First-principles data

Q: What does PBEsol give for B at the Mo(110)/β-Si3N4(0001) coincidence interface (interfacial solute density of one atom per 1.05 nm², 15:2 surface cells in coincidence at 19.5°, Si3N4 side strained by 3.6% and 1.5%) (remark: not checked against measurements; an idealized interface, with no sites tried inside the Si3N4)?
A: The ΔE_seg for the lowest-energy segregation site, bulk Mo interstitial reference (negative = attractive) is -2.06 eV.